First-principles data

According to PBEsol, SrNiSi (space group P4/nmm) (+1% biaxial strain in the (001) plane, other dimensions held) has a N(E) within ~0.2 eV of EF of 0.630 states/eV per atom, a strain energy per atom of 1.676 meV per atom and an average in-plane stress (σxx + σyy)/2 (tensile > 0) of 1.038 GPa.